* Nb7Au in P4/mmm: HSE06 density of states within about 0.2 eV of the Fermi level 0.614 states/eV per atom, shear modulus (Hill average) 64.67 GPa, Young's modulus (Hill average) 174.2 GPa, elastic constant C11 276.2 GPa, elastic constant C12 151.5 GPa, elastic constant C13 134.8 GPa